Simulation summary

- (112) RhIr3P2 surface (I4_1md, #109): DFT-r2SCAN specific surface energy 2.0 J/m2
- NaB3O5 (sodium triborate) (Pna2_1, #33): DFT-HSE06 theoretical direct band gap 8.10 eV
- LaCuAsO (P4/nmm, #129): DFT-r2SCAN mean atomic volume 18 Å³ per atom
- AlNbCl8 (C2/c, #15): r2SCAN+rVV10 magnetic moment per atom 0.0 μ_B/atom
- BaNi5Ge3 (Cmcm, #63), interstitial H atom: DFT-r2SCAN change in total magnetization of the cell upon insertion of one H atom 0.00 μB
- La2HgO2 (I4/mmm, #139): DFT-r2SCAN mass density 7.60 g/cm^3, formation energy ΔE_cp relative to the most competing phases -15 meV/atom, crystal binding energy relative to isolated atoms 5.47 eV/atom, total DOS at the Fermi energy 0.59 per eV per atom
- NaLi11Cu5AuSn6 (P3m1), (0001) surface: r2SCAN+rVV10 specific surface energy 0.5 J/m2
- BaGe6N8 (Imm2, #44): DFT-r2SCAN mass density 5.29 g/cm^3, formation energy ΔE_cp relative to the most competing phases 154 meV/atom, crystal binding energy relative to isolated atoms 4.44 eV/atom